Compound	Space group	Method	Energy of formation [eV/atom]
AsNbSe4	Cmmm	PET-OMat-S (machine-learned potential)	-0.23